We ran HSE06 on r²SCAN+rVV10 geometries on wurtzite-structure AlN containing 12.5 at.% zinc and 4.17 at.% molybdenum relative to total cations (zero stress, one Al40Zn6Mo2N48 SQS supercell, coherent switching path through the planar layered-hexagonal structure) (remark: not checked against measurements; a structure has almost no gap, so the k-mesh may be too coarse) and found that its polarization switching barrier is 188.4 meV per formula unit. We ran r2SCAN on polar orthorhombic (Pca21) Hf0.5Zr0.5O2 with Ti on 6.25% of the cation sites ((001) film at -3% biaxial strain, one quasi-random Hf15Zr15Ti2O64 cell, lowest unconstrained path found for polarization reversal in 32 formula units) (remark: not checked against measurements; the path passes a structure below both polar states) and found that its polarization switching barrier is 27.3 meV per formula unit. We ran r²SCAN+rVV10 on wurtzite ZnO with Mg on 50% of the cation sites ((0001) film at 0% biaxial strain, one quasi-random Zn24Mg24O48 cell, lowest unconstrained path found for polarization reversal in 48 formula units) (remark: not checked against measurements) and found that its polarization switching barrier is 58.1 meV per formula unit. When wurtzite GaN with Y on 16.7% of the cation sites ((0001) film at -2% biaxial strain, one quasi-random Ga40Y8N48 cell, lowest unconstrained path found for polarization reversal in 48 formula units) is calculated with LDA (remark: not checked against measurements), the polarization switching barrier is 98.1 meV per formula unit. When Ga,F-codoped polar orthorhombic ZrO2 (Pca2₁) with Ga on 6.25% of cation sites and F on 3.12% of anion sites (fully relaxed, one Zr30Ga2O62F2 SQS, lowest unconstrained polarization switching pathway found for 32 f.u.) is calculated with HSE06 on r²SCAN+rVV10 geometries (remark: not checked against measurements; its saddle is one of uniform reversal), the polarization switching barrier is 32.1 meV per formula unit. We ran r2SCAN on wz-GaN with a cation-site Sc concentration of 25% ((0001) film with εxx = εyy = +3% in the film plane, one Ga36Sc12N48 SQS supercell, all dipoles reversed together via the layered hexagonal structure) (remark: not checked against measurements) and found that its polarization switching barrier is 245.3 meV per formula unit and its total energy change on polarization reversal with the dopant configuration frozen is 2.6 meV per formula unit. When aluminum- and gadolinium-doped Pca2_1 HfO2 with the two dopants on 3.12% and 3.12% of the cation sites respectively and 1.56% of the O sites vacant for charge compensation (fully relaxed, one Hf30AlGdO63 SQS, lowest unconstrained polarization switching pathway found for 32 f.u.) is calculated with r²SCAN+rVV10 (remark: not checked against measurements), the polarization switching barrier is 44.0 meV per formula unit. We ran r²SCAN+rVV10 on polar orthorhombic (Pca21) Hf0.5Zr0.5O2 with Gd on 6.25% of the cation sites and compensating vacancies on 1.56% of the O sites (ε = +1% (biaxial), (111) film, Hf15Zr15Gd2O63 SQS supercell, uniform P reversal along the tetragonal-mediated path) (remark: not checked against measurements; the tetragonal structure is distorted) and found that its polarization switching barrier is 46.0 meV per formula unit, its total energy change on polarization reversal with the dopant configuration frozen is 18.7 meV per formula unit, its Psp (half the switching charge along c) is 46.5 μC cm⁻² and its projection of the spontaneous electric polarisation onto the film normal is 26.7 μC cm⁻². We ran LDA on wurtzite AlN with Cr on 16.7% of the cation sites (stress-free, one quasi-random Al40Cr8N48 cell, uniform polarization reversal through the layered hexagonal structure) (remark: not checked against measurements; an electronic state is unsure) and found that its polarization switching barrier is 87.5 meV per formula unit and its total energy change on polarization reversal with the dopant configuration frozen is 4.7 meV per formula unit. We ran LDA on wurtzite AlN with Ca on 8.33% of the cation sites and Si on 8.33% of the cation sites ((0001) film at +3% biaxial strain, one quasi-random Al40Ca4Si4N48 cell, lowest unconstrained path found for polarization reversal in 48 formula units) (remark: not checked against measurements) and found that its polarization switching barrier is 67.4 meV per formula unit. When gadolinium- and cerium-doped Pca2_1 HfO2 with the two dopants on 6.25% and 3.12% of the cation sites respectively and 1.56% of the O sites vacant for charge compensation (zero stress, one Hf29Gd2CeO63 SQS supercell, coherent switching path through the t-phase) is calculated with LDA (remark: not checked against measurements), the polarization switching barrier is 56.7 meV per formula unit, the total energy change on polarization reversal with the dopant configuration frozen is 30.4 meV per formula unit and the Psp (half the switching charge along c) is 49.3 μC cm⁻². We ran r2SCAN on Pca2₁ Hf0.5Zr0.5O2 ((111) film, +3% biaxial strain, Hf16Zr16O64 SQS cell, homogeneous polarization switching with polar and spacer layers interchanged) (remark: not checked against measurements; another path to the same state is lower) and found that its polarization switching barrier is 29.7 meV per formula unit. When polar orthorhombic (Pca21) HfO2 with Co on 6.25% of the cation sites and compensating vacancies on 3.12% of the O sites (no applied stress, one quasirandom Hf30Co2O62 supercell, single-domain homogeneous reversal, Pbcm-mediated, O crossing from one side of the cation planes to the other) is calculated with r2SCAN (remark: not checked against measurements), the polarization switching barrier is 158.5 meV per formula unit, the total energy change on polarization reversal with the dopant configuration frozen is 0.1 meV per formula unit and the Psp (half the switching charge along c) is 66.8 μC cm⁻². We ran r²SCAN+rVV10 on wurtzite-structure AlN containing 6.25 at.% zinc and 2.08 at.% tungsten relative to total cations (fully relaxed, one Al44Zn3WN48 SQS, lowest unconstrained polarization switching pathway found for 48 f.u.) (remark: not checked against measurements) and found that its polarization switching barrier is 77.3 meV per formula unit. When polar orthorhombic (Pca21) HfO2 with Sc on 6.25% of the cation sites, compensating vacancies on 1.56% of the O sites and uncompensated vacancies on 1.56% of the O sites (stress-free, one quasi-random Hf30Sc2O62 cell, lowest unconstrained path found for polarization reversal in 32 formula units) is calculated with HSE06 on r²SCAN+rVV10 geometries (remark: not checked against measurements; a path that begins at a vacancy wasn't tried), the polarization switching barrier is 62.1 meV per formula unit. We ran HSE06 on r²SCAN+rVV10 geometries on wz-AlN with a cation-site Sc concentration of 50% ((0001)-oriented film at +1% biaxial strain, single Al24Sc24N48 special quasirandom structure, lowest unconstrained polarization-switching path found for 48 formula units) (remark: not checked against measurements) and found that its polarization switching barrier is 24.8 meV per formula unit. When polar orthorhombic (Pca21) ZrO2 with Ca on 3.12% of the cation sites and compensating vacancies on 1.56% of the O sites ((001) film at +1% biaxial strain, one quasi-random Zr31CaO63 cell, uniform polarization reversal with oxygen crossing the cation planes, through Pbcm) is calculated with r²SCAN+rVV10 (remark: not checked against measurements), the polarization switching barrier is 135.5 meV per formula unit, the total energy change on polarization reversal with the dopant configuration frozen is 0.0 meV per formula unit and the Psp (half the switching charge along c) is 66.4 μC cm⁻². When wurtzite-structure ZnO containing 8.33 at.% lithium and 8.33 at.% gallium relative to total cations (fully relaxed, one Zn40Li4Ga4O48 SQS, lowest unconstrained polarization switching pathway found for 48 f.u.) is calculated with HSE06 on r²SCAN+rVV10 geometries (remark: not checked against measurements), the polarization switching barrier is 42.3 meV per formula unit. We ran LDA on polar orthorhombic (Pca21) ZrO2 with Al on 6.25% of the cation sites and F on 3.12% of the anion sites (stress-free, one quasi-random Zr30Al2O62F2 cell, uniform polarization reversal through the tetragonal structure) (remark: not checked against measurements) and found that its polarization switching barrier is 41.8 meV per formula unit, its total energy change on polarization reversal with the dopant configuration frozen is 24.6 meV per formula unit and its Psp (half the switching charge along c) is 48.7 μC cm⁻². When polar orthorhombic (Pca21) ZrO2 with Ge on 6.25% of the cation sites ((111) film, -1% biaxial strain, Zr30Ge2O64 SQS cell, homogeneous polarization switching via Pbcm with O crossing the cation planes) is calculated with r²SCAN+rVV10 (remark: not checked against measurements), the polarization switching barrier is 133.5 meV per formula unit, the total energy change on polarization reversal with the dopant configuration frozen is -5.6 meV per formula unit, the Psp (half the switching charge along c) is 76.0 μC cm⁻² and the projection of the spontaneous electric polarisation onto the film normal is 45.0 μC cm⁻². When Hf0.5Zr0.5O2 (polar orthorhombic, No. 29) doped with Y and Nb on 12.5% and 12.5% of the cation sites respectively (no applied stress, one quasirandom Hf12Zr12Y4Nb4O64 supercell, single-domain homogeneous reversal, Pbcm-mediated, O crossing from one side of the cation planes to the other) is calculated with PBEsol (remark: not checked against measurements), the polarization switching barrier is 130.3 meV per formula unit, the total energy change on polarization reversal with the dopant configuration frozen is 0.6 meV per formula unit and the Psp (half the switching charge along c) is 66.9 μC cm⁻². We ran PBEsol on Zr-doped Pca21 HfO2, 50% of cation sites, with (100)-layered dopants occupying adjacent cation planes in sequence (zero stress, Hf16Zr16O64 supercell, homogeneous switching via Pbcm with O atoms crossing the cation planes) (remark: not checked against measurements) and found that its polarization switching barrier is 152.4 meV per formula unit, its total energy change on polarization reversal with the dopant configuration frozen is 0.0 meV per formula unit and its Psp (half the switching charge along c) is 66.8 μC cm⁻². We ran r²SCAN+rVV10 on wz-GaN with a cation-site B concentration of 16.7% ((0001) film with εxx = εyy = -1% in the film plane, one Ga40B8N48 SQS supercell, all dipoles reversed together via the layered hexagonal structure) (remark: not checked against measurements) and found that its polarization switching barrier is 439.2 meV per formula unit and its total energy change on polarization reversal with the dopant configuration frozen is 4.9 meV per formula unit. When polar orthorhombic (Pca21) ZrO2 with Ti on 9.38% of the cation sites (zero stress, one Zr29Ti3O64 SQS supercell, coherent switching path through the t-phase) is calculated with r²SCAN+rVV10 (remark: not checked against measurements), the polarization switching barrier is 33.8 meV per formula unit, the total energy change on polarization reversal with the dopant configuration frozen is 4.6 meV per formula unit and the Psp (half the switching charge along c) is 49.9 μC cm⁻². We ran r²SCAN+rVV10 on polar orthorhombic (Pca21) HfO2 with Si on 3.12% of the cation sites (σ = 0, one Hf31SiO64 SQS supercell, coherent polarization reversal with polar/spacer layer exchange) (remark: not checked against measurements; another path to the same state is lower) and found that its polarization switching barrier is 63.4 meV per formula unit. We ran r²SCAN+rVV10 on Pca2₁ HfO2 ((011)-oriented film under +3% epitaxial (biaxial) strain, coherent switching in which polar and spacer layers interchange) (remark: not checked against measurements) and found that its polarization switching barrier is 53.6 meV per formula unit, its Psp (half the switching charge along c) is 43.8 μC cm⁻² and its projection of the spontaneous electric polarisation onto the film normal is 30.0 μC cm⁻². When polar orthorhombic (Pca21) Hf0.5Zr0.5O2 with Y on 6.25% of the cation sites and compensating vacancies on 1.56% of the O sites ((001) film at -2% biaxial strain, one quasi-random Hf15Zr15Y2O63 cell, uniform polarization reversal through the tetragonal structure) is calculated with r²SCAN+rVV10 (remark: not checked against measurements), the polarization switching barrier is 44.9 meV per formula unit, the total energy change on polarization reversal with the dopant configuration frozen is 18.5 meV per formula unit and the Psp (half the switching charge along c) is 54.1 μC cm⁻². When polar orthorhombic (Pca21) Hf0.5Zr0.5O2 with Sc on 6.25% of the cation sites and compensating vacancies on 1.56% of the O sites ((111) film at -3% biaxial strain, one quasi-random Hf15Zr15Sc2O63 cell, uniform polarization reversal with oxygen crossing the cation planes, through Pbcm) is calculated with HSE06 on r²SCAN+rVV10 geometries (remark: not checked against measurements), the polarization switching barrier is 155.7 meV per formula unit. We ran r²SCAN+rVV10 on polar orthorhombic (Pca21) ZrO2 with Ca on 3.12% of the cation sites and compensating vacancies on 1.56% of the O sites (σ = 0, one Zr31CaO63 SQS supercell, coherent polarization reversal with polar/spacer layer exchange) (remark: not checked against measurements) and found that its polarization switching barrier is 40.4 meV per formula unit, its total energy change on polarization reversal with the dopant configuration frozen is 18.3 meV per formula unit and its Psp (half the switching charge along c) is 49.0 μC cm⁻². When polar orthorhombic (Pca21) HfO2 with Pb on 3.12% of the cation sites and compensating vacancies on 1.56% of the O sites (zero stress, one Hf31PbO63 SQS supercell, coherent switching path through the t-phase) is calculated with LDA (remark: not checked against measurements; the tetragonal structure is no minimum here, so the path may pass by others), the polarization switching barrier is 77.5 meV per formula unit, the total energy change on polarization reversal with the dopant configuration frozen is 40.8 meV per formula unit and the Psp (half the switching charge along c) is 52.0 μC cm⁻². We ran PBEsol on Pca2₁ ZrO2 ((001) film, biaxial strain ε = +2%, uniform switching, oxygen passing through the cation planes via the Pbcm structure) (remark: not checked against measurements) and found that its polarization switching barrier is 140.4 meV per formula unit and its Psp (half the switching charge along c) is 69.5 μC cm⁻². When polar orthorhombic (Pca21) Hf0.5Zr0.5O2 with Sc on 6.25% of the cation sites and Ta on 6.25% of the cation sites (stress-free, one quasi-random Hf14Zr14Sc2Ta2O64 cell, uniform polarization reversal with oxygen crossing the cation planes, through Pbcm) is calculated with PBEsol (remark: not checked against measurements), the polarization switching barrier is 147.4 meV per formula unit, the total energy change on polarization reversal with the dopant configuration frozen is 0.7 meV per formula unit and the Psp (half the switching charge along c) is 67.3 μC cm⁻².